Simulation summary

## In2SbN (space group P-4m2)
vdW-DF-cx results
remark: doubtful: it includes the strain energy of another functional's geometry
excess enthalpy over a mechanical mixture of F-43m InSb and F-43m InN: 291.0 meV atom⁻¹